Computed values

Formula & Space group & System & Functional & Remark & Result \\
\hline
RhPd5 & P4/mmm & (110) surface, 3.9 Å film & HSE06 hybrid DFT & doubtful & density of states within about 0.2 eV of the Fermi level 0.904 states/eV per atom \\
Al$_{4}$Ge$_{2}$NiY & R$\bar{3}$m & (11$\bar{2}$0) face, 8.1 Å film & DFT (PBEsol) & - & density of states within about 0.2 eV of the Fermi level 0.440 states/eV per atom \\
Al$_{2}$MoRh$_{3}$ & P4/mmm & (110) face, 6.1 Å film & r2SCAN meta-GGA & - & mean distance to the nearest neighbour 2.541 Å; distance between the film's outermost nuclei 4.352 Å; shortest distance between two atoms 2.496 Å \\
SnInSbTe4 & R3m & - & DFT-LDA & - & calculated band gap 0.0 eV \\
Cd$_{2}$H$_{2}$O$_{3}$ & - & neutral H monovacancy (V$_\text{H}$) in a sheet, 28-atom cell & r²SCAN+D4 & - & net spin moment of the cell 1 μB; largest spin moment on one atom 0.457 μB \\
scheelite-type O$_{4}$VY & - & substitutional Te on the vanadium site (Te$_\text{V}$), 1 in 4 & revTPSS & - & net spin moment of the cell 1 μB; largest spin moment on one atom 0.195 μB \\
CaF2-type Al$_{2}$Pt & - & substitutional Bi on the Pt site (Bi$_\text{Pt}$), 1 in 16 & HSE06 hybrid DFT & - & density of states within about 0.4 eV of the Fermi level 0.310 states/eV per atom \\
HfSe$_{6}$Sn$_{2}$ & - & free-standing 2D crystal & r2SCAN meta-GGA & - & ionization energy 6.5 eV \\